DFT results

r²SCAN gives a neutral N vacancy in NaFeN in P63mc a change in total cell magnetization due to one vacancy of 1 Bohr magnetons. r²SCAN gives AuScO2 in R-3m an average volume per atom of 13.8 Å³ per atom. r²SCAN predicts that tetragonal O4 Sn1 Zn2 in P4322 has a net magnetization of 0.00 μB per atom. RPBE predicts that the (111) cubic Sc3 Si1 surface in Pm-3m has a ΔE_ads of undissociated N2 at the RPBE level of -1.89 eV. r²SCAN gives the (210) B1 MgTe surface a specific surface energy of 0.39 J/m2. r²SCAN+D4 gives orthorhombic Bi1 S3 Sb1 in Pnma a heat of formation of -0.38 eV per atom. r²SCAN predicts that cubic Li1 Mg1 Sb1 in F-43m has a shear modulus G of 18 GPa and a Young's modulus of 48 GPa. r²SCAN+rVV10 predicts that monoclinic Ga1 S3 Se2 Y6 in C2/m has an average volume per atom of 22.7 Å³ per atom. r²SCAN0 gives monoclinic Ba24 Cr1 O36 Sr11 in Pm a heat of formation of -2.76 eV per atom. r²SCAN gives the (101) tetragonal Ac2 Bi1 O2 surface in I4/mmm a work function φ of 3.47 eV. HSE predicts that orthorhombic Mg1 O5 Te2 in Pbcn has a computed electronic band gap of 3.34 eV. r²SCAN predicts that monoclinic Ag4 O5 Te1 in C2/c has a calculated density of 7.75 g/cc, an energy above the lowest-energy combination of other phases of 10 meV per atom and a cohesive energy of 3.34 eV per atom.